Calculated properties

| compound | space group | case | theory | result |
|---|---|---|---|---|
| AuSb | R-3m | - | rev-vdW-DF2 | DOS within ~0.2 eV of EF 0.479 states/eV per atom; mean carrier speed at the Fermi energy 9.252 10⁵ m/s |
| GaAs | - | point defect W_Ga, 1 in 16 | WC | theoretical energy of the lowest unoccupied state relative to the highest occupied state 0.000 eV |
| Zn5Se2Te3 | Imm2, No. 44 | - | r2SCAN | a 4.203 Å; unit-cell parameter b 21.02 Å; c lattice constant 5.911 Å; theoretical density 5.518 g/cc; mean nearest-neighbor separation 2.528 Å; average distance between Zn and its 4 nearest neighbours 2.572 Å |
| PdPtCo3 | R3m, No. 160 | - | optPBE-vdW | magnetization M 1.2 μB per atom |